Calculated properties

Compound, Symmetry, Case, Method, Net moment [μB/atom]
monoclinic Co2AlNi2, C2/m, -, PBEsol+SOC, 0.63
monoclinic Mn3ZnS2Te2, Pm, shear strain of +1.2% between the [001] and [010] directions, revPBE0, 0.00
tetragonal CrPt2Ni, P4/mmm, -, r2SCAN+rVV10, 0.95
rhombohedral FrOsF6, R-3m, "biaxially strained by +2% in the (10-10) plane, cell otherwise fixed", r2SCANh, 0.38